Calculated properties

We ran r2SCAN+rVV10 on tetragonal CuAl<sub>2</sub>(101) covered by hexagonal NbN(10-11) and found that its interfacial work of separation is 3.00 J/m^2, its d<sub>min</sub> (film–substrate) is 2.01 Å and its work function of NbN minus that of CuAl<sub>2</sub> is -1.15 eV. When TiO<sub>2</sub>(100) (P4<sub>2</sub>/mnm) covered by cubic YP(100) is calculated with r2SCAN+rVV10 (remark: this method failed a lab check: work of separation), the interfacial work of separation is 0.58 J/m^2. When orthorhombic SrV<sub>2</sub>O<sub>6</sub>(100) covered by trigonal PtSe<sub>2</sub>(0001) is calculated with r2SCAN+rVV10 (remark: this method failed a lab check: work of separation), the interfacial work of separation is 0.18 J/m^2. We ran r2SCAN+rVV10 on tetragonal GeO<sub>2</sub>(110) covered by SiC(110) (F-43m) and found that its interfacial work of separation is 1.05 J/m^2, its d<sub>min</sub> (film–substrate) is 1.75 Å and its interface dipole is -0.65 eV.